First-principles data

With PBEsol, we obtain for a (110)-oriented YScN2 surface in P4/mmm (9.4 Å thick film) a mean NN distance of 2.232 Å, a slab thickness d between the centres of the outermost atoms of 7.131 Å and a minimum nearest-neighbour distance of 2.119 Å.

With PBEsol, we obtain for a (100)-oriented titanium monosilicide surface in Cmmm (10.9 Å thick film) a mean NN distance of 2.615 Å, a slab thickness d between the centres of the outermost atoms of 9.120 Å and a minimum nearest-neighbour distance of 2.591 Å.

Calculations on a (001)-oriented film of CuAl4 (approx. thickness: 12 Å, orientation: {311} (parent cubic basis), substitution: Sn for outermost Al) with PBE yield a mean NN distance of 2.701 Å, a thickness d from the bottommost to the topmost atom of 11.18 Å and a nearest-neighbor distance between a substituted site and the rest of the film of 2.886 Å.

Calculations on a freestanding sheet of α-gold monoselenide (2 ML) with PBE+D3(BJ) yield a mean NN distance of 2.477 Å, a thickness d from the bottommost to the topmost atom of 13.36 Å and an avg. interlayer spacing of 8.235 Å.

With PBEsol, we obtain for a (11-20)-oriented Pd2AuSn2 surface in P3m1 (8.9 Å thick film) a mean NN distance of 2.677 Å, a slab thickness d between the centres of the outermost atoms of 6.982 Å and a minimum nearest-neighbour distance of 2.573 Å.

Calculations on a (001)-oriented Zn2Al3 surface in C2/m (6.0 Å thick film) with PBEsol yield a mean NN distance of 2.746 Å, a slab thickness d between the centres of the outermost atoms of 4.766 Å and a minimum nearest-neighbour distance of 2.735 Å.

With PBE, we obtain for a (100)-oriented magnesium niobate surface in P-421m (7.1 Å thick film) a mean NN distance of 1.887 Å, a slab thickness d between the centres of the outermost atoms of 6.795 Å and a minimum nearest-neighbour distance of 1.778 Å.

Calculations on a (010)-oriented PbSnS2 surface in Amm2 (4.1 Å thick film) with r2SCAN yield a mean NN distance of 2.619 Å, a slab thickness d between the centres of the outermost atoms of 3.501 Å and a minimum nearest-neighbour distance of 2.550 Å.

Calculations on the (100) facet of permingeatite (Cu3SbSe4) (8.6 Å thick film) with PBE yield a mean NN distance of 2.409 Å, a slab thickness d between the centres of the outermost atoms of 8.398 Å and a minimum nearest-neighbour distance of 2.333 Å.

Calculations on a freestanding sheet of 3R-molybdenum disulfide (2 ML) with r2SCAN+D3(BJ) yield a mean NN distance of 2.401 Å, a thickness d from the bottommost to the topmost atom of 9.284 Å and an avg. interlayer spacing of 6.175 Å.

With PBEsol, we obtain for a (010)-oriented GaBO2S surface in Ima2 (18.0 Å thick film) a mean NN distance of 1.660 Å, a slab thickness d between the centres of the outermost atoms of 16.71 Å and a minimum nearest-neighbour distance of 1.360 Å.

Calculations on a (010)-oriented TiGeO4 surface in Cmmm (16.3 Å thick film) with PBE yield a mean NN distance of 1.897 Å, a slab thickness d between the centres of the outermost atoms of 15.63 Å and a minimum nearest-neighbour distance of 1.819 Å.

With r2SCAN+D3(BJ), we obtain for a freestanding sheet of SnGeS4 in I41/a (2 ML) a mean NN distance of 2.260 Å, a thickness d from the bottommost to the topmost atom of 8.486 Å and an avg. interlayer spacing of 5.564 Å.

Calculations on a (0001)-oriented delta-Pd2Al3 surface (20.9 Å thick film) with PBE yield a mean NN distance of 2.552 Å, a slab thickness d between the centres of the outermost atoms of 19.08 Å and a minimum nearest-neighbour distance of 2.504 Å.

Calculations on a freestanding sheet of Sn2TeSSe2 in P2/m (2 ML) with PBE+D3(BJ) yield a mean NN distance of 2.710 Å, a thickness d from the bottommost to the topmost atom of 9.791 Å and an avg. interlayer spacing of 6.405 Å.

With PBE, we obtain for a (001) film of NiSi (about 11 Å thick, with Al for the outermost Si) a mean NN distance of 2.283 Å, a thickness d from the bottommost to the topmost atom of 10.11 Å and a nearest-neighbor distance between a substituted site and the rest of the film of 2.336 Å.

Calculations on a (110)-oriented mercury telluride surface in F-43m (9.4 Å thick film) with PBE yield a mean NN distance of 2.807 Å, a slab thickness d between the centres of the outermost atoms of 7.560 Å and a minimum nearest-neighbour distance of 2.801 Å.

Calculations on the (010) surface of M'-YTaO4 in P2/c (5.4 Å film) with PBEsol yield a mean NN distance of 1.942 Å, a slab thickness d between the centres of the outermost atoms of 4.522 Å and a minimum nearest-neighbour distance of 1.837 Å.

Calculations on a (100)-oriented titanium aluminide surface in P4/nmm (9.8 Å thick film) with r2SCAN yield a mean NN distance of 2.730 Å, a slab thickness d between the centres of the outermost atoms of 8.403 Å and a minimum nearest-neighbour distance of 2.669 Å.

With rVV10, we obtain for a freestanding sheet of WMoO6 in Pm (2 ML) a mean NN distance of 1.791 Å, a thickness d from the bottommost to the topmost atom of 13.57 Å and an avg. interlayer spacing of 7.151 Å.

With PBE+D3(BJ), we obtain for a sheet of HfTaSe4 in P2/m (1 layer) a mean NN distance of 2.620 Å, a thickness d from the bottommost to the topmost atom of 3.280 Å, a unit-cell parameter a of 3.580 Å and a cell length b of 6.220 Å.

Calculations on a (111)-oriented vacancy-ordered double perovskite rubidium hexachlorostannate surface (5.8 Å thick film) with r2SCAN yield a mean NN distance of 2.664 Å, a slab thickness d between the centres of the outermost atoms of 2.818 Å and a minimum nearest-neighbour distance of 2.452 Å.

Calculations on a (110)-oriented Mg4Ni3 surface in C2/m (11.4 Å thick film) with r2SCAN yield a mean NN distance of 2.472 Å, a slab thickness d between the centres of the outermost atoms of 10.09 Å and a minimum nearest-neighbour distance of 2.307 Å.

With r2SCAN, we obtain for the (11-20) surface of Hg4ZnTe5 in R3m (6.8 Å film) a mean NN distance of 2.740 Å, a slab thickness d between the centres of the outermost atoms of 5.073 Å and a minimum nearest-neighbour distance of 2.596 Å.